wurtzite-structure GaN containing 8.33 at.% beryllium and 8.33 at.% germanium relative to total cations (fully relaxed Ga₄₀Be₄Ge₄N₄₈ supercell, one special quasi-random structure) was studied in PBEsol (remark: not checked against measurements), where its a-axis length equals 3.151 Å and its unit-cell edge c equals 5.134 Å.

Within r2SCAN-D4//ωB97X-D3(BJ), gaseous WO2S (name: dioxosulfidotungsten) (remark: not checked against measurements) is found to have a VIE of 9.77 eV, an adiabatic ionization energy (AIE) of 9.52 eV, a vertical first electron affinity of 3.33 eV, an adiabatic electron affinity (AEA) of 3.54 eV and a vertical photodetachment energy of the anion of 4.14 eV.

Within PBEsol on rescaled r2SCAN geometries (VASP), Tl_Si at the (111) intrinsic stacking fault in silicon carbide (F-43m) (q = -1) (remark: not checked against measurements; uncertain by about 0.01 eV from the potential step across the fault) is found to have a dopant segregation energy at the site closest to the fault plane, taken from the side of the polar fault with the lower dopant energy, negative values meaning segregation is favored of 0.120 eV and a dopant segregation energy at the most favorable site near the fault, taken from the side of the polar fault with the lower dopant energy, negative values meaning segregation is favored of -0.022 eV.

the gas-phase reaction AuMe(OH2) → AuMe + H2O was studied in a collision-limit estimate on ωB97M-V//PBE0-D3(BJ) (remark: not checked against measurements), where its maximum possible log10 k∞ at 200 °C, k∞ in s⁻¹ equals 8.4, its maximum possible log10 k∞ at 300 °C, k∞ in s⁻¹ equals 9.7 and its maximum possible log10 k∞ at 400 °C, k∞ in s⁻¹ equals 10.6.

Within r2SCAN+rVV10, bis(ethylbenzene)molybdenum adsorbed on clean Pt(111) (slab cell with a surface area of 1.07 nm²) (remark: a structure isn't fully relaxed; crowded by its periodic images; its electronic state is in doubt; the adsorbed molecule has a nearly broken bond) is found to have a non-dissociative adsorption energy (negative if bound) of -3.74 eV.

A pair made of a C dopant on a Si site and a vacant Si site in zinc-blende SiGe (F-43m) (chemically ordered alloy, total spin moment of 0 μ_B in the 0 charge state and 1 μ_B in the -1 charge state) was studied in r²SCAN (remark: the same atoms are lower as another defect; the spin is unsure; such values missed their lab check), where its PL FWHM (0 K, electron capture, initial charge 0) equals 0.06 eV.

gaseous IrOF2⁺ (cation of: difluorooxoiridium) was studied in ωB97M-V//ωB97X-D3(BJ), where its ground state multiplicity M equals 1.

A Ru dopant on a Ga site in gallium(III) phosphide (total magnetic moment 1 μB for q = 0 and 2 μB for q = -1) was studied in HISS (remark: the spin is unsure), where its mass-weighted displacement ΔQ between charge states 0 and -1 equals 2.12 amu^½ Å and its max. atomic displacement, 0/-1 equals 0.12 Å.

the gas-phase dissociative electron attachment e⁻ + Te(NMe2)2 → Te(NMe2)⁻ + NMe2 was studied in PBE0-D3(BJ)//ωB97X-D3(BJ) (remark: not checked against measurements), where its thermodynamic energy threshold E_thr at 0 K equals 0.11 eV.

Within scalar-relativistic CCSD(T), a free pair of neutral technetium and platinum atoms (lowest-lying state found, classical elastic scattering, repulsive part of the interaction, vs. relative kinetic energy) (remark: not checked against measurements; less sure, as one determinant describes the pair poorly) is found to have a MTCS at 100 eV of 4.96 Å².

Within r2SCAN+rVV10, one F adatom on a bare (001)-oriented surface of the tetragonal W₂N polymorph with the β-Mo₂N crystal structure (remark: this method missed its lab check on barriers; the slab's magnetism may be an artefact; the surface is metastable, as it has a lower form) is found to have an adatom migration barrier for hopping in the most favorable direction of 0.627 eV.

A pair made of a N dopant on an O site and a N dopant on an O site in zinc(II) oxide (charge -1, spin 1/2, about Cs symmetry, nucleus: Zn with 1 N at 1.94 Å and 3 O at 1.99 to 2.02 Å, 1.94 Å from the atom with the most spin, mean of 2 alike) was studied in r2SCAN on HSE06 geometries (remark: the isotropic part lacks core polarization), where its isotropic part of the zinc-67 hyperfine coupling equals -0.20 MHz and its ⁶⁷Zn anisotropic hyperfine constant b (A∥ = a + 2b) equals 3.21 MHz.